the gas-phase reaction CoCp(CO)(PF3) → CoCp(CO) + PF3 was studied in CCSD(T)//PBE0-D3(BJ) (remark: a large T1 diagnostic), where its bond dissociation enthalpy, ΔH_298 equals 175.5 kJ/mol.
Within r2SCAN-D4//PBE0-D3(BJ), the gas-phase reaction BMe2Br → BMe2 + Br (remark: not checked against measurements) is found to have a bond dissociation enthalpy, ΔH_298 of 431.5 kJ/mol.
Within PBE0-D3(BJ), the gas-phase reaction YCl2(SMe) → YCl2 + SMe (remark: not checked against measurements) is found to have a bond dissociation enthalpy, ΔH_298 of 355.7 kJ/mol and a ΔS(298 K, 1 bar) for the reaction of 151 J/(mol K).
the gas-phase reaction GeCl3(OMe) → GeCl3 + OMe was studied in r2SCAN-D4//PBE0-D3(BJ) (remark: not checked against measurements), where its bond dissociation enthalpy, ΔH_298 equals 325.6 kJ/mol.
Within ωB97M(2)//PBE0-D3(BJ), the gas-phase reaction SiH3(NMe2) → SiH2(NMe2) + H is found to have a bond dissociation enthalpy, ΔH_298 of 374.4 kJ/mol.
Within ωB97M(2)//PBE0-D3(BJ), the gas-phase reaction AsEt → As + Et is found to have a bond dissociation enthalpy, ΔH_298 of 224.1 kJ/mol.
Within ωB97M(2)//PBE0-D3(BJ), the gas-phase reaction GaEt3(PH3) → GaEt3 + PH3 (remark: this method missed its lab check) is found to have a bond dissociation enthalpy, ΔH_298 of 33.9 kJ/mol.
Within ωB97M-V//PBE0-D3(BJ), the gas-phase reaction In(NMe2)(OH)2 → In(NMe2)(OH) + OH (remark: not checked against measurements) is found to have a bond dissociation enthalpy, ΔH_298 of 355.0 kJ/mol, a G(products) − G(reactants) at 298 K and 1 bar of 308 kJ/mol, a G(products) − G(reactants) at 500 K and 1 bar of 275 kJ/mol and a G(products) − G(reactants) at 700 K and 1 bar of 242 kJ/mol.
the gas-phase reaction GeH3(SiH3) → GeH3 + SiH3 was studied in ωB97M(2)//PBE0-D3(BJ), where its bond dissociation enthalpy, ΔH_298 equals 308.2 kJ/mol.
Within r2SCAN-D4//PBE0-D3(BJ), the gas-phase reaction SiCl4(OH2) → SiCl4 + H2O (remark: not checked against measurements; a ligand is only loosely held) is found to have a bond dissociation enthalpy, ΔH_298 of 4.0 kJ/mol.
the gas-phase reaction SiH3(NiPr2) → SiH2(NiPr2) + H was studied in CCSD(T)//PBE0-D3(BJ), where its bond dissociation enthalpy, ΔH_298 equals 372.0 kJ/mol.
the gas-phase reaction Ir(hfac)(chd) → Ir(chd) + hfac (chd: 1,3-cyclohexadiene, hfac: hexafluoroacetylacetonato) was studied in ωB97M-V//PBE0-D3(BJ) (remark: not checked against measurements), where its bond dissociation enthalpy, ΔH_298 equals 532.5 kJ/mol, its G(products) − G(reactants) at 298 K and 1 bar equals 464 kJ/mol, its G(products) − G(reactants) at 500 K and 1 bar equals 415 kJ/mol and its G(products) − G(reactants) at 700 K and 1 bar equals 367 kJ/mol.